Computed values

crystal, symmetry, method, result
hexagonal WC, -, r2SCAN, "abs. cross section per particle volume (small sphere in water, 400–700 nm) 4.7 μm²/μm³; abs. cross section per particle volume (small sphere in water, 700–1350 nm) 2.3 μm²/μm³"
C20H10F2N2O2, P-1, r²SCAN+rVV10, per-atom electron population of the occupied N(2p) states 3.5; occupied N 2p band center relative to the valence band maximum -3.61 eV; per-atom electron population of the occupied F(2p) states 5.3; occupied F 2p band center relative to the valence band maximum -6.52 eV